* amorphous Al2O3 with 7.2 OH per nm², tricarbonyl(trimethylenemethane)ruthenium adsorbed on a full inhibitor layer of aniline (bound by aniline + OH* → C6H6N* + H2O; 4.5 per nm²), 1.11 nm² cell: r²SCAN+rVV10 (remark: not checked against measurements; one patch of a glass that a learned potential made; the slab has a lower form) adsorption energy of the intact molecule, negative when bound -0.47 eV
* wurtzite GaN, interstitial Ru (Ruᵢ), total magnetic moment 1 μB for q = +1 and 0 μB for q = 0, metastable configuration at q = +1: DD-r²SCAN (remark: one charge is never the lowest (negative U); the spin is unsure; such values missed their lab check) relaxation energy in charge state +1, from the equilibrium geometry of charge state 0 0.52 eV, SHR in charge state +1, from the geometry of charge state 0 10, energy of the effective phonon mode at charge +1, 1D configuration coordinate for the +1/0 transition 43 meV, relaxation energy in charge state 0, from the equilibrium geometry of charge state +1 0.53 eV, SHR in charge state 0, from the geometry of charge state +1 10, energy of the effective phonon mode at charge 0, 1D configuration coordinate for the +1/0 transition 45 meV
* Ge in place of one Mo atom 0.7 Å below the stepped Mo(321) surface: RPBE on rescaled rev-vdW-DF2 geometries (remark: the same calculation in rev-vdW-DF2 missed its lab check on pure metals) formation energy of substitutional Ge on the Mo site (referenced to the elemental solids) -1.33 eV, segregation energy relative to the equivalent site 4.0 Å below the surface (negative if this site is favored) -1.51 eV
* monoclinic HfO₂ in No. 14, As replacing Hf (As_Hf), overall spin moment 1 μB when the defect charge is 0, 0 μB when it is -1: DD-r²SCAN (remark: one charge is never the lowest (negative U); such barriers missed their lab check, and real ones can be far lower) classical barrier to electron trapping by the defect in charge state 0, from configuration-coordinate curves 1.50 eV, Marcus barrier for electron capture in charge state 0 2.04 eV